Computed values

Q: What does r2SCAN give for the (2-1-11) surface of Ti6O2N in P-31m?
A: The surface energy is 1.91 J/m2.

Task: estimate the r2SCAN result for the (301) surface of TiFe4Co4 in I4/mmm.
Answer: surface energy 2.47 J/m2

Q: What does r2SCAN give for the (110) face of AgZn7Ta16O48 in Cm, monoclinic?
A: The surface energy is 1.03 J/m2.

Task: estimate the r²SCAN+rVV10 result for the (001) surface of LaGaN in Cmcm (remark: perhaps lowered by a distortion).
Answer: surface energy 1.07 J/m2

Q: What does r2SCAN give for the (131) face of RbCuAu4 in Cmmm, orthorhombic?
A: The surface energy is 0.68 J/m2.

Task: estimate the r2SCAN result for the (110) face of ZrFe4P2 in P42/mnm, tetragonal.
Answer: surface energy 1.89 J/m2

Q: What does r²SCAN+U+rVV10 give for the (100) face of CsMoTcO7 in Pmn21, orthorhombic?
A: The surface energy is 0.39 J/m2.

Q: What does r2SCAN give for the (010) surface of Nb2Ni5Cu in Pmm2 (no spin)?
A: The surface energy is 2.68 J/m2.

Q: What does r2SCAN give for the (130) face of CaLu2O4 in Cmcm, orthorhombic?
A: The surface energy is 1.12 J/m2.

Q: What does r²SCAN+rVV10 give for the (101) face of PbCd9Be10Te20 in I-4, tetragonal (remark: may be polar)?
A: The surface energy is 0.56 J/m2.

Task: estimate the r2SCAN result for the (100) face of lead metaborate in Pccn, orthorhombic.
Answer: surface energy 0.23 J/m2

Q: What does r2SCAN give for the (101) surface of Mg15BeSnSi15As32 in P1?
A: The surface energy is 0.75 J/m2.

Q: What does r2SCAN give for the (110) face of Hf2ReIr in Fm-3m, cubic?
A: The surface energy is 2.71 J/m2.

Task: estimate the r2SCAN result for the (111) face of Y2CdS4 thiospinel.
Answer: surface energy 0.77 J/m2

Q: What does r²SCAN+rVV10 give for the (20-23) surface of CaTe in P63/mmc?
A: The surface energy is 0.68 J/m2.

Task: estimate the r²SCAN+rVV10 result for the (041) face of Cu2HgZn5Al2Te10 in C2, monoclinic.
Answer: surface energy 0.49 J/m2

Q: What does r²SCAN+rVV10 give for the (110) face of CaY2Se4 in I-42d, tetragonal?
A: The surface energy is 0.82 J/m2.

Task: estimate the r2SCAN result for the (001) face of Cu2Co2Te5Se in Pmmn, orthorhombic.
Answer: surface energy 0.39 J/m2

Task: estimate the r2SCAN result for the (01-15) surface of LuAg4Sc3S8 in R3m.
Answer: surface energy 0.56 J/m2

Task: estimate the r2SCAN result for the (102) face of CuInPb2 in P4/nmm, tetragonal (remark: perhaps lowered by a distortion).
Answer: surface energy 0.39 J/m2

Task: estimate the r²SCAN+rVV10 result for the (102) face of (N2O)(SO2F2)2 in P1, triclinic.
Answer: surface energy 0.11 J/m2

Task: estimate the r²SCAN+rVV10 result for the (201) face of K2TiS3 in Cmcm, orthorhombic.
Answer: surface energy 0.34 J/m2

Task: estimate the r2SCAN result for the (01-15) surface of CaInGe2Te4 in R-3m.
Answer: surface energy 0.25 J/m2

Task: estimate the r2SCAN result for the (100) surface of Mn5Si in C2/m.
Answer: surface energy 1.85 J/m2